compound & system & method & remark & result \\
\hline
reduced-density amorphous InGaZnO4 (ρ = 5.53 g cm⁻³) & Zn atom (neighbours O at 1.86, 1.90, 2.17 and 2.21 Å; nearest metal Zn at 2.75 Å; 2.64 Å from the defect) at an O vacancy holding one H (charge 0; as H on metal; the missing O was bonded to 1 In, 2 Ga and 1 Zn; nearest metals Ga at 1.8 Å, In at 2.5 Å, Ga at 2.6 Å, Zn at 2.6 Å and Zn at 3.3 Å) & HSE06 on r²SCAN geometries & not checked against measurements; a learned potential made the glass; it may ionize in a larger cell; the isotropic part lacks core polarization; this form is never the stable one in HSE06 & ⁶⁷Zn isotropic hf coupling 13.0 MHz; zinc-67 principal hyperfine parameter A of smallest magnitude 4.1 MHz; intermediate-magnitude principal component of the zinc-67 hyperfine interaction 11.8 MHz; principal ⁶⁷Zn hyperfine coupling constant of largest magnitude 23.1 MHz \\
Cu interstitial in a-GeSe & in charge state +1, mean value across supercells & r2SCAN & a learned potential made the glass & Cu Bader charge, transition-state configuration of migration 0.39 e; N↑ − N↓ at the saddle point of migration 0 Bohr magnetons; minimum Cu–neighbour separation at the saddle point of the migration path 2.33 angstrom; strain energy of the glass at the transition state of migration 0.36 eV \\